With r2SCAN, we obtain for BaWO₃F₂ (space group P2₁/c) a bulk modulus K of 46 GPa.